DFT-r2SCAN gives SrCaCu<sub>2</sub>As<sub>2</sub> (space group P-3m1) an a-axis lattice constant of 4.202 angstrom and a c lattice constant of 8.248 angstrom. DFT-HSE06 gives a gold-for-zinc substitution (site 4 of 5) in Sr<sub>2</sub>PtZn<sub>7</sub> (space group C222) (sublattice concentration 1/21) a DOS within ~0.4 eV of E<sub>F</sub> of 0.391 states/eV per atom. SevenNet-l3i5 (machine-learned potential) gives a bismuth-for-zirconium substitution in ordered Hf<sub>0.75</sub>Zr<sub>0.25</sub>O<sub>2</sub> (space group I-42m) (sublattice concentration 1/5) a substitutional energy of 7.37 eV. DFT-r2SCAN predicts that Sr<sub>3</sub>InAlSi<sub>2</sub> (space group Imm2) has a DOS within ~0.2 eV of E<sub>F</sub> of 0.266 states/eV per atom. DFT-PBEsol gives a (110)-cut slab of Pd<sub>8</sub>ZnIn<sub>2</sub> (roughly 12 angstroms thick, using the ordered phase's crystallographic axes, outermost indium atoms replaced by mercury) a vacuum work function of 4.75 eV. DFT-HSE06 predicts that a germanium-for-vanadium substitution (5-fold site) in lithium trivanadate (space group P2<sub>1</sub>/m) (sublattice concentration 1/12) has an a-axis lattice constant of 6.747 angstrom, a b-axis length of 3.553 angstrom, a c lattice constant of 11.81 angstrom, an average distance from the impurity site to the 5 nearest atoms of 1.830 angstrom and a lattice volume change on a per-atom basis of 0.143 %. SevenNet-0 (machine-learned potential) predicts that NaLiZnSe2 (space group C2/m) has a volume of 22.8 A^3/atom. DFT-HSE06 predicts that Ti substituting for Ca in Ca2IrPt3Si4 (space group C222) (1 in 6) has a DOS within ~0.4 eV of E<sub>F</sub> of 0.276 states/eV per atom. DFT-PBEsol gives the (11-20) surface of MnFe<sub>4</sub>Co (space group P3m1) (t<sub>film</sub> = 7.3 Å) (remark: doubtful) a DOS within ~0.2 eV of E<sub>F</sub> of 1.300 states/eV per atom, a spin polarization ratio near the Fermi energy of 4.18 % and a highest spin magnetic moment among all atomic sites of 2.857 μ_B. HSEsol gives the (1 1 0) surface of NaH<sub>3</sub>ZnO<sub>3</sub> (space group P4<sub>2</sub>bc) (t<sub>film</sub> = 7.6 Å) an electron affinity (EA) of 2.50 eV. DFT-r2SCAN predicts that a neutral titanium vacancy in Ti<sub>3</sub>Ga<sub>2</sub>N (space group P4<sub>1</sub>32) (supercell size: 24 atoms) has a DOS within ~0.4 eV of E<sub>F</sub> of 0.611 states/eV per atom. DFT-PBEsol gives the (11-20) surface of CsReF6 (space group R-3) (4.0 Å film) a highest spin magnetic moment among all atomic sites of 1.051 μ_B. r2SCAN+SOC gives the (11-20) surface of CdZn<sub>3</sub>S<sub>2</sub>Te<sub>2</sub> (space group P3m1) (t<sub>film</sub> = 4.1 Å) an electron affinity (EA) of 3.09 eV. DFT-PBEsol gives the (110) surface of CoPtNi2Al2 (space group P4mm) (6.0 Å film) a surface energy per unit area of 1.99 J/m². HSEsol gives BaAuIn<sub>2</sub>Ge (space group I4mm) a DOS within ~0.2 eV of E<sub>F</sub> of 0.257 states/eV per atom. SevenNet-0 (machine-learned potential) gives Co<sub>3</sub>Pt<sub>2</sub>NiSi<sub>3</sub> (space group P3m1) an incompressibility of 184 GPa.